Computed values

DD-PBE0 on HSE06 geometries run on wurtzite gallium mononitride, iron-vacancy pair (Fe_Ga–V_Ga), charge -2, spin 3, about C1 symmetry, nucleus: N with 3 Ga at 1.92 to 1.93 Å, 3.88 Å from the atom with the most spin finished: ¹⁴N Fermi contact hyperfine constant = 5.73 MHz, ¹⁴N dipolar HFCC A_dip (A∥ = A_iso + 2A_dip) = 6.28 MHz, ¹⁴N quadrupole coupling constant e²qQ/h = 3.92 MHz, Voronoi spin population of the atom = 0.821 electrons
HSE06 run on beta-trisilicon tetranitride, manganese atom occupying a silicon lattice site (Mn_Si), charge -2, spin 5/2, about Cs symmetry, nucleus: N with 2 Si at 1.65 Å and 1 Mn at 1.98 Å, 1.98 Å from the atom with the most spin finished: ¹⁴N Fermi contact hyperfine constant = 0.95 MHz, ¹⁴N dipolar HFCC A_dip (A∥ = A_iso + 2A_dip) = 0.35 MHz, ¹⁴N quadrupole coupling constant e²qQ/h = 1.46 MHz, electric field gradient asymmetry parameter = 0.87, Voronoi spin population of the atom = 0.080 electrons, atomic s spin population ρs (PAW sphere) = 0.001 electrons
DD-PBE0 on HSE06 geometries run on w-aluminium nitride, hydrogen-nitrogen pair (H_i–N_i), charge -1, spin 1/2, about Cs symmetry, nucleus: N with 4 Al at 1.76 to 1.94 Å and 1 N at 2.00 Å, part of the defect and with the most spin (remark: this charge is never the stable one) finished: ¹⁴N Fermi contact hyperfine constant = 29.9 MHz, ¹⁴N dipolar HFCC A_dip (A∥ = A_iso + 2A_dip) = 32.4 MHz, ¹⁴N quadrupole coupling constant e²qQ/h = 3.45 MHz, Voronoi spin population of the atom = 0.574 electrons
DD-PBE0 on HSE06 geometries run on Si2N2O (Cmc21), vacancy of Si, charge -1, spin 1/2, about C1 symmetry, nucleus: N with 2 Si at 1.71 Å, with the most spin (remark: this charge is never the stable one) finished: ¹⁴N Fermi contact hyperfine constant = 28.0 MHz, ¹⁴N dipolar HFCC A_dip (A∥ = A_iso + 2A_dip) = 39.7 MHz, ¹⁴N quadrupole coupling constant e²qQ/h = 5.50 MHz, Voronoi spin population of the atom = 0.867 electrons
HSE06 run on hexagonal boron nitride, hydrogen interstitial (H_i), at the measured lattice, charge 0, spin 1/2, about C3v symmetry, nucleus: N with 3 B at 1.45 Å, 2.0 Å from the atom with the most spin (remark: this charge is never the stable one) finished: ¹⁴N Fermi contact hyperfine constant = 14.0 MHz, ¹⁴N dipolar HFCC A_dip (A∥ = A_iso + 2A_dip) = 4.70 MHz, ¹⁴N quadrupole coupling constant e²qQ/h = 0.25 MHz, electric field gradient asymmetry parameter = 0.00, Voronoi spin population of the atom = 0.082 electrons, atomic s spin population ρs (PAW sphere) = 0.006 electrons